DFT results

Crystal	Case	Method	Remark	Result
unsupported w-GaN(0001) film (P6_3mc, 6 cation layers)	2×2 supercell, 1 OH⁻ adsorbed on the positive surface and as many H⁺ on the negative surface per 35 Å² cell	r2SCAN+rVV10	not checked against measurements; without spin, though a triplet is lower in r2SCAN+rVV10; it may have no barrier to the lower form; only metastable	average Bader charge per cation in cation layer 1 from the P+ surface 1.43 e; average Bader charge per cation in cation layer 2 from the P+ surface 1.61 e; average Bader charge per cation in cation layer 3 from the P+ surface 1.63 e; average Bader charge per cation in cation layer 4 from the P+ surface 1.63 e; average Bader charge per cation in cation layer 5 from the P+ surface 1.63 e; average Bader charge per cation in cation layer 6 from the P+ surface 1.65 e
a free-standing (-111) film of 8 cation layers cut from monoclinic (P21/c) Hf0.5Zr0.5O2	Hf and Zr in alternate planes, with 4 × (O replaced by 2 F) on each face per 44 Å² cell	r2SCAN+rVV10	not checked against measurements	average cation Bader charge in cation layer 1 from the surface (averaged over both surfaces) 2.73 e; average cation Bader charge in cation layer 2 from the surface (averaged over both surfaces) 2.68 e; average cation Bader charge in cation layer 3 from the surface (averaged over both surfaces) 2.66 e; average cation Bader charge in cation layer 4 from the surface (averaged over both surfaces) 2.67 e
freestanding HfO2 membrane with (111) faces and 5 cation layers, derived from the cubic Fm-3m polymorph	44 Å² surface cell, 2 × (one O swapped for 2 F) on each of the top and bottom faces	r2SCAN+rVV10	not checked against measurements; the film left that phase as it relaxed, and what it became depends on the search	average cation Bader charge in cation layer 1 from the surface (averaged over both surfaces) 2.68 e; average cation Bader charge in cation layer 2 from the surface (averaged over both surfaces) 2.66 e; average cation Bader charge in cation layer 3 from the surface (averaged over both surfaces) 2.66 e
freestanding ZrO2 thin film with (111) surfaces and 5 cation layers derived from the cubic P-43m structure	under -4.5% in-plane biaxial strain, no adsorbates, symmetry fixed	r2SCAN+rVV10	not checked against measurements; keeps its phase only while its symmetry is held	average Bader charge per cation in cation layer 1 from the P+ surface 2.68 e; average Bader charge per cation in cation layer 2 from the P+ surface 2.69 e; average Bader charge per cation in cation layer 3 from the P+ surface 2.69 e; average Bader charge per cation in cation layer 4 from the P+ surface 2.69 e; average Bader charge per cation in cation layer 5 from the P+ surface 2.68 e
a free-standing (110) film of 10 cation layers cut from rock salt (Fm-3m) ZnO	2×2 cell, with 3 HF taken up on each face per 51 Å² cell	r2SCAN+rVV10	not checked against measurements	average cation Bader charge in cation layer 1 from the surface (averaged over both surfaces) 1.34 e; average cation Bader charge in cation layer 2 from the surface (averaged over both surfaces) 1.34 e; average cation Bader charge in cation layer 3 from the surface (averaged over both surfaces) 1.32 e; average cation Bader charge in cation layer 4 from the surface (averaged over both surfaces) 1.32 e; average cation Bader charge in cation layer 5 from the surface (averaged over both surfaces) 1.32 e
free-standing α-Al2O3(10-10) thin film (corundum, R-3c, 12 cation layers)	Miller indices based on a 4.8 × 4.8 × 13.0 Å unit cell, replacement of 3 O with 2 N, 2 such per 62 Å² cell on each surface	r2SCAN+rVV10	not checked against measurements	average cation Bader charge in cation layer 1 from the surface (averaged over both surfaces) 2.41 e; average cation Bader charge in cation layer 2 from the surface (averaged over both surfaces) 2.46 e; average cation Bader charge in cation layer 3 from the surface (averaged over both surfaces) 2.49 e; average cation Bader charge in cation layer 4 from the surface (averaged over both surfaces) 2.52 e; average cation Bader charge in cation layer 5 from the surface (averaged over both surfaces) 2.52 e; average cation Bader charge in cation layer 6 from the surface (averaged over both surfaces) 2.52 e